crystal, symmetry, case, theory, result
Ni5Si, Pmmn, -, r²SCAN+rVV10, average DOS within approximately ±0.4 eV of the Fermi level 0.894 states/eV per atom; degree of spin polarisation around EF -39.15 %; max. atomic spin moment ms 0.441 μ_B
ordered Mg0.75Hg0.25S, P-43m, "Bi_Mg defect, site fraction 1/12", HSE06, calculated largest energy gap near the Fermi level 2.258 eV; calculated electronic gap between occupied and empty levels 0.000 eV
ordered Zn0.5Cd1.5As2O7, P1, -, r2SCAN, V/N 13.3 Å^3/atom
Mg5Pt2, C2/c, "(001)-oriented surface, 11.2-Å-thick slab", PBEsol, WF 3.93 eV
Cu2HgSiS2Se2, Fmm2, -, PBEsol, E_form -0.36 eV per atom
YFBr2, Immm, -, HSE06+D3, calculated minimum direct band gap 5.090 eV
Zr8Rh, I4/mmm, -, r2SCAN, calculated band gap Eg 0.00 eV
Sb2Si3S9, P63/m, -, HSE06, E_form -0.44 eV per atom